Computed values

At the r2SCAN on r2SCAN+rVV10 geometries level, a surface Mo atom (bonded to H and 10 Mo, and to S of the adsorbate; 0.1 Å above the adsorbate-free surface's top heavy atom) beside reacted HexSH (split into C6H13S (on Mo) and H (on Mo)) on pristine molybdenum (110) substrate (coverage 0.89 per nm²) (remark: other products may be lower) shows a Bader charge on Mo in the ground state of 0.31 e and a Bader charge of Mo with the core hole (hole charge included) of -0.14 e.